Simulation summary

According to HSE, KBaPaO4 (space group I4mm, no. 107) has a calculated band gap of 5.19 eV.